Simulation summary

According to TASK, PbSnS2 (Amm2) has a harmonic mean of the directional hole effective masses of 0.235 m₀.
According to DFT-PBEsol, CuCNTe (P63mc) has an elastic tensor component C13 of 24.80 GPa, an elastic tensor component C33 of 157.1 GPa, an elastic tensor component C44 of 7.57 GPa, a median energy of optical excitations of 4.447 eV, a VRH Poisson's ratio of 0.350 and a polycrystalline longitudinal sound velocity of 3.951 km s⁻¹.